Calculated properties

- Co2HfGe [Fm-3m], (110) surface: DFT-r2SCAN surface energy 2.09 J/m2
- orthorhombic Nb2WCoB3 (170) surface [Cmcm]: DFT-r2SCAN surface energy 3.52 J/m2
- BiNbReO6 [P21], (100) surface: DFT-r2SCAN surface energy 0.92 J/m2
- cubic LiMn2Zn (110) surface [F-43m]: DFT-r2SCAN surface energy 1.19 J/m2